[HSE] HfO₂ (orthorhombic, Pca21, polar) with 3.12% of the anions replaced by N and 3.12% by H, fully relaxed Hf₃₂O₆₀N₂H₂ supercell (remark: not checked against measurements): calculated band gap (counting any defect levels) = 5.54 eV
[GGA-PBEsol] non-polar orthorhombic (Pbcn) HfO2 with Sc on 12.5% of the cation sites and W on 6.25% of the cation sites, stress-free, one quasi-random Hf26Sc4W2O64 cell (remark: not checked against measurements): calculated band gap (counting any defect levels) = 2.89 eV
[HSE06 on r²SCAN+rVV10 geometries] layered hexagonal Al₀.₇₅Sc₀.₂₅N (layers constrained to be planar) co-doped with 8.33% Be on the cation sublattice and 8.33% O on the anion sublattice, relaxed lattice parameters and positions (zero stress), one Al₃₂Sc₁₂Be₄N₄₄O₄ SQS, no configurational averaging (remark: this method missed its lab check): calculated band gap (counting any defect levels) = 3.20 eV
[HSE06 on r²SCAN+rVV10 geometries] polar orthorhombic Hf₀.₅Zr₀.₅O₂ (space group Pca2₁), (011) film, +1% biaxial strain, Hf₁₆Zr₁₆O₆₄ SQS cell, homogeneous polarization switching via the tetragonal phase: calculated band gap (at the transition state) = 6.03 eV
[HSE] monoclinic ZrO₂:(N,Cl) (P21/c, N on 3.12% and Cl on 3.12% of anion sites), fully relaxed Zr₃₂O₆₀N₂Cl₂ supercell (remark: not checked against measurements): calculated band gap (counting any defect levels) = 5.02 eV
[HSE06 on r²SCAN+rVV10 geometries] wurtzite AlN with Fe on 16.7% of the cation sites, stress-free, one quasi-random Al40Fe8N48 cell, lowest unconstrained path found for polarization reversal in 48 formula units (remark: an electronic state is unsure): calculated band gap (at the transition state) = 2.35 eV
[r²SCAN] (Li, Y) co-doped layered hexagonal ZnO with 16.7% Li and 16.7% Y on the cation sites, layers held flat, relaxed lattice parameters and positions (zero stress), one Zn₃₂Li₈Y₈O₄₈ SQS, no configurational averaging (remark: the same calculation in HSE06 missed its lab check): calculated band gap (counting any defect levels) = 1.79 eV
[HSE06 on r²SCAN+rVV10 geometries] AbbA BccB stacking configuration of a parallel GaSe bilayer, P⊥ = 4 GPa, sites bottom → top, anions uppercase (remark: not checked against measurements): calculated band gap = 2.18 eV
[HSE06 on r²SCAN+rVV10 geometries] nonpolar layered hexagonal Zn₀.₆₇Mg₀.₃₃O in which the layers are held flat, lithium substitutes for 4.17% of the cations and 2.08% of the oxygen sites are left empty to compensate, relaxed lattice parameters and positions (zero stress), one Zn₃₀Mg₁₆Li₂O₄₇ SQS, no configurational averaging (remark: this method missed its lab check): calculated band gap (counting any defect levels) = 2.94 eV
[HSE] polar orthorhombic (Pca21) ZrO2 with Sc on 6.25% of the cation sites and H on 3.12% of the anion sites, stress-free, one quasi-random Zr30Sc2O62H2 cell (remark: not checked against measurements): calculated band gap (counting any defect levels) = 5.42 eV
[HSE06 on r²SCAN+rVV10 geometries] scandium-doped Hf₀.₂₅Zr₀.₇₅O₂, antipolar orthorhombic phase (Pbca), 12.5% of cation sites doped, 3.12% of oxygen sites vacant as compensation, relaxed lattice parameters and positions (zero stress), one Zr₂₁Hf₇Sc₄O₆₂ SQS, no configurational averaging (remark: not checked against measurements): calculated band gap (counting any defect levels) = 5.24 eV
[HSE06 on r²SCAN+rVV10 geometries] polar orthorhombic (Pca21) HfO2 with Y on 12.5% of the cation sites, Ti on 6.25% of the cation sites and compensating vacancies on 3.12% of the O sites, stress-free, one quasi-random Hf26Y4Ti2O62 cell (remark: not checked against measurements; the polar phase is strongly distorted): calculated band gap (counting any defect levels) = 4.59 eV
[HSE06 on r²SCAN+rVV10 geometries] Hf₀.₇₅Zr₀.₂₅O₂:Ti (Pca2₁, Ti on 3.12% of cation sites), no applied stress, Hf₂₃Zr₈TiO₆₄ quasirandom supercell (one configuration), homogeneous reversal via polar-spacer layer interchange (remark: another path to the same state is lower): calculated band gap (at the transition state) = 5.19 eV
[r²SCAN+rVV10] polar orthorhombic (Pca21) ZrO₂ with Er on 6.25% of the cation sites and compensating vacancies on 1.56% of the O sites, coherent with the (111) plane of the polar phase at +2% biaxial strain, in its own most stable orientation, one SQS supercell (Zr₃₀Er₂O₆₃) (remark: not checked against measurements; 4f levels left out): calculated band gap (counting any defect levels) = 3.80 eV
[HSE06 on r²SCAN+rVV10 geometries] (Be, Zr) co-doped layered hexagonal AlN with 12.5% Be and 12.5% Zr on the cation sites, layers held flat, relaxed lattice parameters and positions (zero stress), one Al₃₆Be₆Zr₆N₄₈ SQS, no configurational averaging (remark: this method missed its lab check): calculated band gap (counting any defect levels) = 2.21 eV
[optB86b-vdW] AbC AbC-stacked PtSSe/PtSe₂ heterobilayer with PtSSe on top, ordered S-Pt-Se from the bottom, site letters run upward, cations lowercase and anions uppercase, layers constrained to equal in-plane lattice constants (remark: not checked against measurements): calculated band gap = 0.32 eV